When Ge replacing La (Ge_La) in A-lanthanum(III) oxide (charge 0, spin 1/2, about C3v symmetry, nucleus: La with 7 O at 2.34 to 2.78 Å, 6.65 Å from the atom with the most spin) is calculated with HSE06 (remark: this charge is never the stable one; the isotropic part lacks core polarization), the principal ¹³⁹La hyperfine value (smallest in size) is 5.52 MHz, the principal ¹³⁹La hyperfine value (middle in size) is 5.52 MHz and the principal ¹³⁹La hyperfine value (largest in size) is 5.90 MHz.